{"compound": "rhombohedral Y6IrO12", "space_group": "R-3", "method": "DFT (r2SCAN)", "V/N [Å^3/atom]": 13.5}
{"compound": "monoclinic Hf6C5O", "space_group": "C2/m", "method": "DFT (r2SCAN)", "V/N [Å^3/atom]": 12.4}
{"compound": "Ti5NbMn4", "space_group": "P4/mmm", "system": "no spin", "method": "DFT (r2SCAN)", "V/N [Å^3/atom]": 13.9}
{"compound": "Bi2InO5", "space_group": "Pnma", "method": "DFT (r2SCAN)", "V/N [Å^3/atom]": 14.8}